WCo₂Rh [Cmcm] by r²SCAN => total magnetic moment per atom 0.0 μB per atom